Computed values

Hf₁₂Al₃Sn (No. 123), neutral Hf-site vacancy (V_Hf) (site 4 of 5), supercell of 32 atoms | TM | DOS within ~0.4 eV of E_F 0.908 states/eV per atom
Nb3Ni (Pm-3n), Pt substituting for Ni, 1 in 8 | PBEsol | DOS within ~0.4 eV of E_F 1.122 states/eV per atom
Ba₂CaBiO₆ (No. 148), neutral O-site vacancy (V_O), supercell of 30 atoms | HSE06 | DOS within ~0.4 eV of E_F 0.563 states/eV per atom
Ti₅Se₄ (No. 87), Ni-for-Ti substitution (Ni_Ti) (12-fold site), 1 in every 15 substituted | vdW-DF-C09 | DOS within ~0.4 eV of E_F 0.790 states/eV per atom